According to HSE06, GaZnSr [Imm2] has an average DOS within approximately ±0.4 eV of the Fermi level of 0.351 states/eV per atom. At the r2SCAN level, orthorhombic NbCaO₃ shows an average DOS within approximately ±0.4 eV of the Fermi level of 0.353 states/eV per atom. At the HSE06+SOC level, magnesium orthosilicate (Mg₂SiO₄) [P-3m1] shows a calculated largest Eg near the Fermi energy of 6.713 eV and a calculated HOMO-LUMO gap of 6.713 eV. Experiment gives Mg2SiO4 (forsterite, Pnma) an optical gap of 7.5 eV (single crystal, onset of absorption, possibly excitonic, band gap may be higher, optical transmission). At the HSE06 level, the (100) surface of CuY₃O [Cmcm] (t_film = 7.1 Å) shows a work function Φ of 2.7 eV.